Relaxed structures from a DFT study of these cases:
- an O vacancy with added N near the interface of orthorhombic HfO2(100) on amorphous SiO2
- an O vacancy near the interface of orthorhombic HfO2(100) on amorphous SiO2

They can include metastable forms and reference structures, such as a clean host or a free molecule. Learned potentials proposed many of the starting structures, and made any amorphous part.

A periodic cell (Hf50NO173Si37, charge +2, net moment 1 μB), relaxed in r2SCAN:
261
Lattice="11.2608 0 0 0.0512 11.2991 0 0 0 25.829" pbc="T T T"
O 9.631 8.002 -0.001
O 11.147 10.254 0.024
O 6.694 1.105 0.13
O 2.855 6.031 0.181
O 4.926 7.661 0.205
O 9.26 1.926 0.293
O 0.312 6.772 0.331
O 7.227 8.857 0.261
O 4.844 4.151 0.424
O 2.436 10.926 0.377
Hf 2.41 1.857 0.918
Hf 9.068 4.13 0.93
Hf 1.075 4.956 0.895
Hf 3.542 9.3 1.04
Hf 11.251 8.6 1.164
Hf 6.803 10.709 1.22
Hf 5.884 2.808 1.341
Hf 4.62 5.894 1.264
Hf 10.427 0.634 1.412
Hf 8.196 7.407 1.395
O 8.753 10.718 1.741
O 4.228 1.611 1.772
O 10.861 3.708 1.827
O 6.549 6.208 1.876
O 1.851 8.444 1.884
O 0.953 1.118 2.437
O 7.68 3.345 2.412
O 2.029 3.43 2.411
O 5.331 10.085 2.386
O 9.9 7.926 2.542
O 8.861 5.611 2.577
O 4.164 7.917 2.631
O 6.478 1.038 2.713
O 3.266 5.604 2.681
O 11.008 10.213 2.662
O 0.741 6.126 2.95
O 5.31 3.992 3.047
O 7.489 8.642 3.005
O 3.028 10.701 3.025
O 9.775 1.636 3.11
Hf 4.6 0.539 3.572
Hf 0.276 2.867 3.576
Hf 7.038 5.121 3.621
Hf 2.424 7.325 3.583
Hf 9.245 9.688 3.679
Hf 5.637 8.591 3.934
Hf 7.929 1.838 3.987
Hf 3.432 4.085 3.996
Hf 10.283 6.303 3.983
Hf 1.272 10.864 3.953
O 3.49 1.985 4.456
O 10.309 4.242 4.51
O 5.823 6.53 4.493
O 1.264 8.775 4.508
O 8.079 11.081 4.527
O 0.521 1.314 5.007
O 9.539 8.105 5.032
O 5.065 10.35 5.014
O 7.285 3.589 5.051
O 2.748 5.836 5.117
O 1.671 3.57 5.199
O 8.443 5.835 5.217
O 3.921 8.088 5.225
O 10.675 10.365 5.239
O 6.163 1.332 5.305
O 9.134 2.052 5.749
O 4.664 4.279 5.725
O 0.174 6.539 5.72
O 6.923 8.821 5.706
O 2.47 11.073 5.715
Hf 2.304 1.829 6.232
Hf 4.579 6.36 6.23
Hf 0.075 8.623 6.222
Hf 6.849 10.888 6.242
Hf 9.089 4.101 6.252
Hf 10.327 0.656 6.561
Hf 5.873 2.919 6.622
Hf 1.363 5.145 6.619
Hf 8.104 7.428 6.559
Hf 3.669 9.679 6.571
O 6.411 6.245 7.149
O 4.126 1.791 7.183
O 10.896 3.997 7.167
O 1.919 8.595 7.164
O 8.647 10.827 7.172
O 0.838 1.155 7.567
O 9.863 7.964 7.609
O 7.647 3.466 7.71
O 3.141 5.684 7.672
O 5.419 10.252 7.664
O 4.337 7.949 7.79
O 11.004 10.179 7.792
O 6.519 1.2 7.941
O 1.994 3.413 7.889
O 8.782 5.702 7.867
O 0.752 6.312 8.327
O 3.09 10.815 8.348
O 9.751 1.771 8.399
O 5.295 4.003 8.414
O 7.531 8.562 8.361
Hf 2.51 7.439 8.787
Hf 9.217 9.714 8.838
Hf 4.721 0.711 8.874
Hf 0.198 2.902 8.879
Hf 6.966 5.248 8.89
Hf 1.219 10.825 9.074
Hf 10.189 6.45 9.185
Hf 5.713 8.711 9.23
Hf 7.921 1.963 9.293
Hf 3.467 4.113 9.27
O 1.26 8.736 9.792
O 10.427 4.421 9.896
O 5.913 6.71 9.865
O 3.556 1.989 9.963
O 8.235 11.229 9.972
O 0.609 1.261 10.069
O 2.518 5.838 10.245
O 9.621 8.157 10.193
O 3.893 8.236 10.313
O 10.676 10.368 10.335
O 5.062 10.498 10.3
O 7.305 3.743 10.404
O 8.409 5.969 10.444
O 6.197 1.508 10.595
O 1.616 3.505 10.562
O 2.22 10.94 10.939
O 9.2 2.242 11.062
O 4.581 4.284 11.053
O 6.902 8.988 11.067
O 0.074 6.62 11.221
Hf 4.333 6.35 11.264
Hf 2.176 1.605 11.422
Hf 11.294 8.677 11.424
Hf 9.067 4.278 11.466
Hf 9.985 0.463 11.633
Hf 6.813 11.021 11.64
Hf 1.271 5.14 11.708
Hf 3.669 9.825 11.781
Hf 7.891 7.447 11.925
Hf 5.946 3.074 12.067
O 6.02 6.153 12.446
O 0.286 1.496 12.579
O 10.888 4.086 12.637
O 8.479 11.171 12.631
O 3.322 8.03 12.697
O 9.526 8.296 12.731
N 2.047 8.69 12.679
O 3.459 0.715 12.834
O 2.796 5.731 12.906
O 10.903 10.247 12.925
O 8.755 5.735 12.975
O 6.057 1.254 13.067
O 5.252 10.273 13.074
O 1.92 3.244 13.24
O 7.689 3.585 13.179
Si 0.308 2.849 13.431
O 4.52 3.296 13.517
Si 4.809 0.446 13.738
O 7.067 7.909 13.763
Si 10.032 9.275 13.932
O 2.164 9.525 13.886
Si 6.082 6.686 14.024
Si 8.103 4.851 14.192
Si 3.18 3.419 14.372
Si 3.151 6.216 14.461
O 4.616 6.858 14.642
O 11.193 8.422 14.684
O 11.036 2.679 14.883
O 6.766 5.471 14.85
Si 1.463 8.63 15.108
O 8.974 9.625 15.089
O 3.016 4.785 15.2
O 2.09 7.165 15.17
O 4.715 0.588 15.352
O 2.812 2.234 15.412
O 9.15 4.811 15.411
O 0.336 0.29 15.942
Si 11.007 1.764 16.216
Si 4.053 1.739 16.34
O 9.395 7.327 16.401
O 4.986 3.075 16.458
O 1.575 9.393 16.517
O 9.452 1.566 16.582
Si 9.046 8.915 16.575
Si 9.472 5.743 16.731
Si 0.457 10.428 17.091
O 7.431 3.076 17.204
O 0.53 2.627 17.329
O 10.876 5.124 17.256
O 10.293 9.668 17.316
O 7.632 9.119 17.36
Si 5.965 3.554 17.665
O 3.634 1.313 17.843
Si 8.612 2.183 17.819
O 8.495 5.495 17.961
O 5.98 5.124 18.086
Si 11.051 3.793 18.189
O 0.903 11.183 18.442
O 7.957 0.973 18.65
O 9.645 3.11 18.668
Si 7.248 5.767 18.918
Si 6.986 8.876 18.856
O 5.52 2.704 18.961
O 7.25 7.337 19.219
O 5.383 9.023 19.161
Si 4.225 1.807 19.305
O 0.679 4.179 19.449
O 1.215 6.821 19.681
O 7.748 9.909 19.839
Si 8.385 0.065 19.915
Si 0.299 10.87 19.921
O 10.021 11.25 19.935
O 4.714 0.516 20.114
O 0.46 9.286 20.051
O 3.265 2.638 20.331
O 7.437 5.024 20.334
Si 1.152 5.368 20.403
O 3.015 8.691 20.369
Si 1.49 8.171 20.546
Si 4.619 8.749 20.587
O 2.643 5.094 20.924
O 0.973 0.402 21.082
O 5.081 4.304 21.134
O 7.973 0.837 21.247
O 5.135 7.395 21.316
Si 3.57 3.873 21.379
Si 6.576 4.587 21.629
Si 4.675 0.157 21.698
O 0.176 5.459 21.695
O 5.007 9.876 21.691
O 1.059 7.897 22.086
O 7.228 3.236 22.206
O 3.245 0.45 22.329
Si 7.232 1.644 22.394
Si 1.671 0.655 22.504
O 5.741 1.038 22.534
O 6.479 5.736 22.773
Si 0.433 6.59 22.826
Si 5.444 6.984 22.854
O 3.395 3.639 22.981
O 1.377 2.135 23.1
O 4.074 6.659 23.642
O 1.222 10.886 23.631
O 10.328 6.774 23.66
O 6.167 8.183 23.708
O 8.09 1.406 23.755
O 1.586 6.186 23.874
Si 2.508 2.836 24.072
Si 2.807 6.944 24.637
O 3.302 1.729 24.926
O 2.632 8.478 25.133
Si 7.898 1.941 25.235
Si 10.122 6.449 25.241
Si 5.866 8.681 25.196
Si 1.138 11.085 25.213
O 1.874 3.583 25.435
O 10.616 4.79 25.476
O 7.406 3.441 25.602
O 5.193 10.11 25.58
O 0.585 1.255 25.742
O 8.582 5.907 25.805

A periodic cell (Hf50NO173Si37, charge -1), relaxed in r2SCAN:
261
Lattice="11.2608 0 0 0.0512 11.2991 0 0 0 25.829" pbc="T T T"
O 9.643 7.98 0.003
O 11.154 10.227 0.028
O 6.702 1.08 0.13
O 2.872 6.016 0.162
O 4.933 7.638 0.214
O 9.269 1.909 0.289
O 0.342 6.77 0.319
O 7.236 8.848 0.263
O 4.855 4.147 0.411
O 2.441 10.919 0.382
Hf 2.396 1.845 0.95
Hf 9.071 4.121 0.951
Hf 1.089 4.963 0.965
Hf 3.545 9.302 1.093
Hf 11.251 8.582 1.188
Hf 5.872 2.796 1.349
Hf 4.616 5.874 1.296
Hf 6.805 10.694 1.251
Hf 10.42 0.62 1.437
Hf 8.196 7.384 1.403
O 8.755 10.71 1.735
O 4.221 1.596 1.771
O 10.864 3.683 1.833
O 6.557 6.184 1.864
O 1.853 8.418 1.88
O 0.949 1.092 2.445
O 7.669 3.32 2.409
O 2.015 3.397 2.424
O 5.312 10.049 2.382
O 9.893 7.903 2.549
O 8.862 5.589 2.563
O 4.151 7.874 2.635
O 6.459 1.016 2.711
O 3.206 5.565 2.658
O 10.995 10.195 2.665
O 0.718 6.103 2.937
O 5.287 3.997 3.022
O 7.48 8.632 2.982
O 3.016 10.668 3.01
O 9.764 1.62 3.11
Hf 4.593 0.514 3.6
Hf 0.263 2.845 3.614
Hf 7.035 5.099 3.642
Hf 2.42 7.3 3.617
Hf 9.243 9.662 3.713
Hf 7.915 1.81 4.016
Hf 3.418 4.06 4.021
Hf 10.268 6.279 4.018
Hf 5.634 8.558 3.956
Hf 1.26 10.84 3.977
O 3.474 1.961 4.44
O 10.29 4.216 4.504
O 5.796 6.493 4.465
O 1.237 8.746 4.483
O 8.056 11.052 4.505
O 0.502 1.291 5.013
O 7.262 3.559 5.043
O 9.525 8.077 5.037
O 5.039 10.316 4.996
O 2.731 5.808 5.113
O 1.665 3.541 5.206
O 8.431 5.805 5.187
O 3.917 8.052 5.223
O 10.672 10.343 5.239
O 6.145 1.295 5.292
O 9.115 2.016 5.749
O 4.643 4.243 5.719
O 0.166 6.504 5.724
O 6.911 8.786 5.667
O 2.446 11.043 5.709
Hf 2.287 1.801 6.272
Hf 9.062 4.07 6.286
Hf 4.545 6.329 6.274
Hf 0.072 8.604 6.259
Hf 6.82 10.856 6.268
Hf 10.32 0.635 6.61
Hf 8.076 7.398 6.583
Hf 3.63 9.64 6.599
Hf 5.827 2.866 6.66
Hf 1.356 5.116 6.666
O 10.896 3.946 7.146
O 6.387 6.19 7.095
O 1.916 8.495 7.104
O 8.639 10.777 7.137
O 4.107 1.71 7.155
O 0.836 1.13 7.584
O 9.866 7.921 7.607
O 5.386 10.199 7.607
O 7.607 3.413 7.696
O 3.145 5.641 7.69
O 8.729 5.657 7.798
O 4.271 7.934 7.813
O 11 10.174 7.79
O 6.5 1.147 7.935
O 1.992 3.372 7.904
O 7.5 8.517 8.305
O 9.741 1.718 8.413
O 5.223 3.903 8.424
O 0.763 6.215 8.361
O 3.062 10.754 8.37
Hf 4.723 0.642 8.933
Hf 0.194 2.877 8.945
Hf 6.904 5.178 8.903
Hf 2.513 7.406 8.875
Hf 9.195 9.704 8.863
Hf 10.143 6.388 9.147
Hf 1.213 10.775 9.154
Hf 7.905 1.905 9.34
Hf 5.684 8.656 9.265
Hf 3.393 4.021 9.375
O 1.173 8.715 9.589
O 5.658 6.543 9.671
O 10.214 4.292 9.756
O 8.209 11.198 9.912
O 3.492 1.935 9.966
O 0.621 1.222 10.098
O 9.523 8.135 10.181
O 5.186 10.433 10.171
O 2.73 5.828 10.259
O 10.656 10.337 10.33
O 7.272 3.685 10.393
O 8.35 5.94 10.36
O 3.91 8.177 10.461
O 6.142 1.446 10.593
O 1.585 3.574 10.601
O 6.954 8.887 10.944
O 11.102 6.476 11.009
O 9.117 2.18 11.145
O 4.628 4.274 11.057
O 2.213 10.778 11.131
Hf 4.415 6.392 11.449
Hf 0.154 8.557 11.412
Hf 2.159 1.544 11.505
Hf 9.032 4.255 11.457
Hf 6.686 10.898 11.635
Hf 9.972 0.386 11.672
Hf 8.21 7.524 11.807
Hf 1.258 5.433 11.909
Hf 5.894 3.023 12.101
O 6.35 6.326 12.138
N 1.835 7.892 12.199
Hf 3.216 9.324 12.311
O 10.839 4.027 12.48
O 8.441 10.998 12.534
O 0.28 1.498 12.601
O 3.463 1.031 12.937
O 3.12 5.67 12.926
O 9.865 8.144 12.86
O 11 10.27 12.926
O 8.759 5.777 12.951
O 5.126 10.322 12.998
O 6.085 1.221 13.097
O 1.926 3.263 13.242
O 7.47 3.762 13.209
O 4.608 7.708 13.173
Si 0.306 2.91 13.374
O 7.285 8.23 13.528
O 4.582 3.38 13.611
Si 6.095 7.19 13.553
Si 4.768 0.464 13.721
O 0.86 5.775 13.869
Si 10.329 9.232 13.987
Si 7.811 5.118 14.112
O 2.668 9.802 14.184
Si 3.183 3.474 14.37
Si 2.356 6.06 14.38
O 6.481 5.97 14.601
O 11.022 2.715 14.84
O 0.3 8.643 14.848
O 9.19 9.596 15.087
O 2.93 4.812 15.249
Si 1.873 8.853 15.197
O 2.576 7.386 15.259
O 4.75 0.608 15.362
O 2.85 2.29 15.444
O 8.709 4.959 15.448
O 0.403 0.296 15.938
Si 11.064 1.775 16.147
Si 4.093 1.764 16.322
O 9.475 7.347 16.429
O 5.051 3.086 16.5
O 9.511 1.567 16.561
Si 9.181 8.942 16.579
Si 9.396 5.757 16.687
O 1.786 9.489 16.713
O 10.799 5.021 17.038
Si 0.563 10.463 17.119
O 0.584 2.631 17.279
O 7.49 3.063 17.275
O 7.748 9.152 17.371
O 10.402 9.683 17.374
Si 6.021 3.545 17.702
O 3.677 1.346 17.848
Si 8.691 2.157 17.813
Si 11.072 3.803 18.085
O 6.063 5.123 18.105
O 8.607 5.539 18.068
O 0.823 0.013 18.472
O 8.058 0.93 18.64
O 9.723 3.081 18.669
Si 7.054 8.898 18.84
O 5.559 2.72 19.015
Si 7.305 5.784 18.95
O 7.268 7.358 19.223
O 5.446 9.062 19.156
Si 4.246 1.826 19.307
O 0.691 4.308 19.317
O 1.292 6.887 19.667
Si 8.422 0.064 19.947
O 7.796 9.904 19.869
Si 0.335 10.932 19.944
O 0.557 9.352 20.044
O 4.708 0.528 20.129
O 10.047 11.241 20.093
Si 1.173 5.421 20.349
O 3.289 2.65 20.352
O 7.456 5.064 20.384
O 3.087 8.726 20.41
Si 1.554 8.221 20.553
Si 4.696 8.784 20.589
O 2.639 5.09 20.909
O 1.02 0.459 21.103
O 7.926 0.872 21.23
O 5.084 4.342 21.167
O 5.201 7.425 21.318
Si 3.573 3.889 21.398
O 0.186 5.508 21.636
Si 4.691 0.176 21.713
Si 6.581 4.615 21.661
O 5.089 9.908 21.695
O 1.068 7.928 22.076
O 7.235 3.264 22.231
O 3.265 0.42 22.366
Si 7.228 1.67 22.408
Si 1.695 0.668 22.54
O 5.729 1.089 22.551
O 6.493 5.758 22.808
Si 0.453 6.605 22.808
Si 5.462 7.011 22.868
O 3.393 3.66 23
O 1.401 2.148 23.127
O 4.078 6.681 23.618
O 1.22 10.892 23.643
O 10.353 6.756 23.657
O 6.173 8.207 23.724
O 8.094 1.407 23.755
O 1.615 6.194 23.836
Si 2.523 2.853 24.113
Si 2.818 6.95 24.641
O 3.316 1.735 24.944
O 2.647 8.48 25.13
Si 10.144 6.432 25.25
Si 5.863 8.675 25.224
Si 1.138 11.071 25.233
Si 7.902 1.925 25.25
O 1.88 3.583 25.47
O 10.637 4.785 25.502
O 7.41 3.426 25.601
O 5.189 10.101 25.598
O 0.583 1.241 25.749
O 8.595 5.889 25.79

A periodic cell (Hf50NO173Si37, charge +1), relaxed in r2SCAN:
261
Lattice="11.2608 0 0 0.0512 11.2991 0 0 0 25.829" pbc="T T T"
O 9.63 7.984 0.003
O 11.152 10.234 0.022
O 6.695 1.084 0.139
O 2.856 6.018 0.17
O 4.919 7.649 0.214
O 9.26 1.913 0.309
O 0.321 6.764 0.328
O 7.223 8.845 0.271
O 4.838 4.135 0.429
O 2.437 10.919 0.381
Hf 2.402 1.842 0.932
Hf 9.066 4.118 0.946
Hf 1.075 4.952 0.932
Hf 3.534 9.292 1.07
Hf 11.245 8.585 1.172
Hf 6.798 10.694 1.244
Hf 4.611 5.878 1.274
Hf 10.424 0.615 1.425
Hf 5.874 2.791 1.353
Hf 8.19 7.385 1.399
O 8.75 10.7 1.748
O 4.22 1.588 1.781
O 10.859 3.687 1.838
O 6.548 6.18 1.869
O 1.843 8.422 1.89
O 0.947 1.092 2.445
O 7.673 3.32 2.419
O 2.019 3.398 2.428
O 5.323 10.055 2.402
O 9.893 7.904 2.548
O 8.857 5.589 2.573
O 4.15 7.888 2.643
O 6.467 1.015 2.721
O 3.235 5.571 2.668
O 10.997 10.192 2.668
O 0.727 6.102 2.948
O 5.296 3.972 3.047
O 7.481 8.617 3.008
O 3.019 10.671 3.026
O 9.768 1.613 3.119
Hf 4.596 0.51 3.592
Hf 0.266 2.84 3.598
Hf 7.03 5.095 3.631
Hf 2.414 7.298 3.598
Hf 9.237 9.662 3.696
Hf 7.921 1.811 4.006
Hf 3.421 4.055 4.003
Hf 10.27 6.28 3.998
Hf 5.629 8.559 3.955
Hf 1.262 10.837 3.967
O 3.482 1.953 4.464
O 10.3 4.218 4.516
O 5.797 6.495 4.476
O 1.246 8.746 4.503
O 8.061 11.05 4.531
O 0.508 1.286 5.018
O 9.527 8.078 5.042
O 5.042 10.319 5.029
O 7.272 3.558 5.052
O 2.734 5.804 5.109
O 1.668 3.534 5.212
O 8.431 5.808 5.197
O 3.917 8.052 5.245
O 6.148 1.296 5.307
O 10.667 10.341 5.251
O 4.649 4.243 5.724
O 0.165 6.509 5.728
O 6.908 8.789 5.7
O 2.448 11.037 5.723
O 9.123 2.018 5.761
Hf 0.069 8.6 6.242
Hf 2.298 1.791 6.256
Hf 9.073 4.076 6.267
Hf 4.556 6.32 6.251
Hf 6.825 10.854 6.262
Hf 10.321 0.63 6.589
Hf 5.841 2.872 6.639
Hf 1.358 5.111 6.63
Hf 8.091 7.396 6.567
Hf 3.64 9.641 6.6
O 6.401 6.201 7.102
O 1.899 8.534 7.147
O 4.112 1.732 7.199
O 10.895 3.952 7.164
O 8.635 10.788 7.168
O 0.83 1.131 7.585
O 9.862 7.933 7.627
O 7.616 3.425 7.7
O 3.143 5.635 7.668
O 5.406 10.2 7.681
O 8.765 5.664 7.82
O 4.261 7.939 7.842
O 10.992 10.165 7.816
O 6.497 1.151 7.945
O 1.988 3.373 7.91
O 0.765 6.248 8.337
O 7.502 8.514 8.342
O 9.741 1.736 8.428
O 5.251 3.948 8.413
O 3.072 10.785 8.354
Hf 2.483 7.391 8.841
Hf 4.718 0.641 8.932
Hf 0.186 2.885 8.918
Hf 6.933 5.2 8.874
Hf 9.191 9.697 8.856
Hf 1.22 10.812 9.112
Hf 10.178 6.422 9.171
Hf 7.902 1.91 9.309
Hf 3.428 4.034 9.307
Hf 5.69 8.658 9.257
O 5.689 6.589 9.673
O 1.269 8.748 9.73
O 10.336 4.369 9.851
O 8.207 11.189 9.946
O 3.54 1.965 9.977
O 0.608 1.239 10.102
O 2.733 5.808 10.219
O 9.56 8.143 10.213
O 5.023 10.412 10.331
O 7.279 3.691 10.372
O 8.394 5.94 10.365
O 10.67 10.35 10.365
O 3.854 8.152 10.505
O 6.159 1.43 10.582
O 1.613 3.518 10.586
O 4.646 4.29 11.035
O 0.107 6.636 11.021
O 6.936 8.924 10.958
O 2.282 10.893 10.99
O 9.103 2.186 11.132
Hf 4.457 6.367 11.43
Hf 2.169 1.581 11.473
Hf 9.006 4.249 11.47
Hf 0.143 8.706 11.462
Hf 6.757 10.933 11.645
Hf 9.972 0.428 11.679
Hf 1.207 5.213 11.791
Hf 8.186 7.515 11.794
Hf 3.575 9.635 11.969
Hf 5.912 3.035 12.051
O 6.381 6.283 12.131
O 10.815 3.945 12.472
O 0.293 1.454 12.619
N 1.932 8.558 12.584
O 8.454 11.048 12.59
O 2.97 5.789 12.754
O 9.826 8.177 12.816
O 3.455 0.83 12.91
O 8.786 5.767 12.949
O 10.937 10.287 12.975
O 6.092 1.246 13.076
O 4.636 7.668 13.145
O 5.216 10.308 13.125
O 1.903 3.228 13.223
O 7.478 3.759 13.186
Si 0.28 2.856 13.403
O 4.517 3.316 13.52
O 7.296 8.194 13.523
Si 6.107 7.15 13.556
O 0.787 5.774 13.736
O 2.289 9.557 13.714
Si 4.813 0.496 13.755
Si 10.206 9.241 13.998
Si 7.838 5.102 14.118
Si 3.163 3.447 14.348
Si 2.271 6.056 14.257
O 6.491 5.931 14.597
O 0.145 8.543 14.837
O 10.98 2.719 14.86
O 2.924 4.843 15.107
Si 1.716 8.753 15.063
O 9.106 9.609 15.116
O 2.508 7.363 15.162
O 4.75 0.663 15.377
O 2.825 2.296 15.437
O 8.732 4.943 15.446
O 0.349 0.326 15.92
Si 10.988 1.785 16.181
Si 4.075 1.813 16.347
O 9.445 7.342 16.42
O 1.84 9.582 16.446
O 4.991 3.163 16.492
O 9.439 1.571 16.581
Si 9.181 8.935 16.611
Si 9.382 5.756 16.704
O 10.786 5.026 17.062
Si 0.606 10.467 17.053
O 7.433 3.107 17.243
O 0.524 2.617 17.311
O 10.482 9.635 17.32
O 7.784 9.173 17.435
Si 5.979 3.612 17.701
Si 8.611 2.191 17.823
O 3.657 1.373 17.85
Si 11.026 3.804 18.118
O 6.036 5.184 18.115
O 8.574 5.552 18.068
O 1.02 11.202 18.432
O 7.943 0.993 18.664
O 9.655 3.106 18.671
Si 7.069 8.92 18.899
O 5.52 2.771 18.998
Si 7.291 5.812 18.976
O 5.453 9.061 19.169
Si 4.234 1.849 19.315
O 0.659 4.286 19.344
O 7.302 7.381 19.283
O 1.24 6.877 19.664
O 10.024 0.01 19.843
Si 8.438 0.111 19.924
O 7.797 9.953 19.911
Si 0.354 10.917 19.888
O 4.725 0.547 20.109
O 0.493 9.336 20.076
O 3.266 2.656 20.355
O 7.439 5.054 20.387
Si 1.148 5.414 20.358
O 3.051 8.714 20.358
Si 1.52 8.21 20.549
Si 4.658 8.773 20.578
O 2.626 5.102 20.899
O 0.99 0.443 21.082
O 5.07 4.336 21.176
O 8.077 0.899 21.265
O 5.159 7.417 21.317
Si 3.555 3.899 21.396
Si 4.692 0.178 21.69
Si 6.568 4.607 21.669
O 0.172 5.494 21.652
O 5.026 9.899 21.687
O 1.08 7.909 22.084
O 7.226 3.257 22.238
O 3.267 0.474 22.332
Si 7.271 1.662 22.401
Si 1.688 0.669 22.51
O 5.786 1.038 22.509
O 6.475 5.758 22.811
Si 0.441 6.597 22.813
Si 5.441 7.008 22.863
O 3.367 3.671 22.997
O 1.379 2.142 23.115
O 4.063 6.682 23.63
O 1.241 10.891 23.629
O 10.339 6.762 23.658
O 6.155 8.209 23.718
O 8.104 1.409 23.771
O 1.59 6.182 23.857
Si 2.502 2.847 24.094
Si 2.799 6.945 24.64
O 3.304 1.735 24.933
O 2.623 8.475 25.143
Si 10.128 6.434 25.244
Si 5.856 8.678 25.216
Si 1.141 11.072 25.216
Si 7.897 1.928 25.256
O 1.867 3.576 25.461
O 10.622 4.779 25.494
O 7.401 3.427 25.615
O 5.185 10.104 25.605
O 0.581 1.24 25.747
O 8.585 5.89 25.8
